Simulation summary

Q: What does HLE17 give for rock-salt americium monophosphide(110) (6.0 Å film)?
A: The magnetization M is 3.01 μB/atom.

Q: What does r2SCAN+SOC give for the W_Mo defect (next to 4 Mo and 12 Ru) in rhombohedral Mo3Ru7Ti3 [R3m] (1 in 12)?
A: The substitution energy is 0.12 eV.

Q: What does rVV10 give for a neutral Te vacancy (site 1 of 5) in PtSeTe [P3m1] (45-atom cell, from the pure elements)?
A: The ΔEf is 1.67 eV.

Task: estimate the DFT (PBEsol) result for rhombohedral La2Sc3(11-20) [R-3m] (6.8 Å film).
Answer: electron work function 3.02 eV

Task: estimate the SOGGA result for the Sn_Al defect (site 1 of 3) in trigonal Al9Pd13 [P-3m1] (1 in 18) (remark: doubtful: it includes the strain energy of another functional's geometry).
Answer: substitution energy 0.56 eV

Q: What does BLYP give for a neutral La vacancy in LaScAl2 [Fm-3m] (32-atom cell, from the pure elements) (remark: doubtful: it includes the strain energy of another functional's geometry)?
A: The ΔEf is -0.33 eV.

Task: estimate the DFT (r2SCAN) result for orthorhombic IrMo4RuW2 [Pmmm].
Answer: Debye temperature ΘD from the average sound velocity 398.1 K

Task: estimate the hybrid DFT (HSE06) result for orthorhombic CoFe2Mn2 [Fmmm].
Answer: magnetization M 2.88 μB/atom

Q: What does hybrid DFT (HSE06) give for the I_Te defect (site 1 of 2) in monoclinic SbSc4Te3 [C2/m] (1 in 18)?
A: The substitution energy is 1.38 eV.

Task: estimate the hybrid DFT (HSE06) result for rhombohedral MgPb3S4(11-20) [R-3m] (8.1 Å film).
Answer: surface energy 0.21 J m⁻²

Q: What does DFT-LDA give for the Sn_As defect (site 1 of 2) in triclinic As2Ga3In3P4 [P1] (1 in 6) (remark: doubtful: it includes the strain energy of another functional's geometry)?
A: The substitution energy is 1.65 eV.

Task: estimate the r2SCAN+SOC result for the Pd_Ru defect in tetragonal Ca2O7Ru2 [I41/amd] (1 in 8) (remark: doubtful: it includes the strain energy of another functional's geometry).
Answer: substitution energy 2.11 eV

Task: estimate the DFT (PBEsol) result for the V_Mg^0 defect in tetragonal Cu2MgS4Sb [I-42m] (32-atom cell).
Answer: average DOS within approximately ±0.4 eV of the Fermi level 0.277 states/eV per atom

Q: What does DFT (PBEsol) give for the V_Au^0 defect in trigonal AgAuPd2Sn4 [P-3m1] (32-atom cell)?
A: The average DOS within approximately ±0.4 eV of the Fermi level is 0.430 states/eV per atom.

Task: estimate the MACE-MPA-0 (machine-learned potential) result for hexagonal AlAuNb(11-20) [P63/mmc] (8.8 Å film).
Answer: surface energy 1.36 J m⁻²

Task: estimate the rev-vdW-DF2 result for monoclinic C6Hf3Nb2Ta(010) [C2/m] (9.6 Å film).
Answer: electron work function 3.93 eV

Q: What does DFT (r2SCAN) give for rock-salt nickelous oxide (remark: not the ground state)?
A: The highest spin magnetic moment among all atomic sites is 1.699 μ_B.
Experimentally, NiO (Fm-3m) has an ordered moment of 2 μB (for Ni, bulk).

Task: estimate the DFT (PBEsol) result for the Li_Cu defect in tetragonal B2CuRh5Sc2 [P4/mbm] (1 in 4).
Answer: substitution energy -0.22 eV

Q: What does SCAN+rVV10 give for the V_S^0 defect (site 6 of 8) in trigonal Hf2S8TiZr [P3m1] (36-atom cell, from the pure elements) (remark: doubtful: it includes the strain energy of another functional's geometry)?
A: The ΔEf is 1.90 eV.

Task: estimate the DFT (PBEsol) result for V substituting for Ta (site 2 of 2) in Ta2W3TiC6 [P4mm] (1 in 8).
Answer: substitution energy 0.13 eV

Q: What does DFT (r2SCAN) give for tetragonal CaGe2PdPt [I-4m2]?
A: The average DOS within approximately ±0.4 eV of the Fermi level is 0.475 states/eV per atom.

Task: estimate the DFT-LDA result for the V_Sc^0 defect (13-fold site) in hexagonal Sc8Se [P-62m] (27-atom cell).
Answer: average DOS within approximately ±0.4 eV of the Fermi level 1.352 states/eV per atom

Task: estimate the BEEF-vdW result for the (10-10) surface of ScIrSn [P-62m] (13.0 Å film) (remark: doubtful: it includes the strain energy of another functional's geometry).
Answer: surface energy 1.41 J m⁻²

Task: estimate the r2SCAN+rVV10 result for a neutral Ga-on-Sc antisite (site 3 of 4) in Sc7GaN8 [C2/m] (32-atom cell).
Answer: computed max. energy gap near EF 0.827 eV and computed energy gap between occupied and unoccupied states 0.827 eV

Q: What does DFT (PBEsol) give for CaAg2ZnF8 [C2/m]?
A: The volume per atom is 14.3 Å³ per atom.

Q: What does SevenNet-0 (machine-learned potential) give for rhombohedral AgIrLa2(11-20) [R-3m] (4.2 Å film)?
A: The surface energy is 0.66 J m⁻².

Task: estimate the DFT (PBEsol) result for orthorhombic Cr2Pt8V [Immm].
Answer: volume per atom 14.9 Å³ per atom

Task: estimate the hybrid DFT (HSE06) result for Au substituting for Ru (site 1 of 2) in PtRu2NiGe4 [Pm] (25% Au).
Answer: computed energy gap between occupied and unoccupied states 0.000 eV

Q: What does hybrid DFT (HSE06) give for Zn substituting for Cu (site 2 of 3) in Co2NiCu3Al6 [Cm] (1 in 9) (remark: doubtful)?
A: The substitution energy is 0.89 eV.

Q: What does PBE0 give for a neutral Se vacancy (next to 1 Cd and 3 Hg) in MgCdHg6Se8 [Amm2] (32-atom cell)?
A: The computed max. energy gap near EF is 1.574 eV and the computed energy gap between occupied and unoccupied states is 1.574 eV.

Q: What does PET-OMAD-S (machine-learned potential) give for the V_Se^0 defect in a sheet of GaNi5Se2 (32-atom cell, from the pure elements)?
A: The ΔEf is 2.40 eV.

Q: What does hybrid DFT (HSE06) give for tetragonal Ni3WZn2(101) [P4/mmm] (5.1 Å film)?
A: The computed band gap is 0.00 eV.